DFT results

Within r²SCAN, Mg4Rh3 [I4/mmm, tetragonal] is found to have an ε2^inter(0.5 eV) of 54, an ε2^inter(0.75 eV) of 23, an ε2^inter(1 eV) of 16, an ε2^inter(1.25 eV) of 14, an ε2^inter(1.5 eV) of 16 and an ε2^inter(2 eV) of 12.

Cs2AgCrCl6 [P-3m1] was studied in r2SCAN+U+rVV10, where its average electron effective mass equals 4.50 m_e.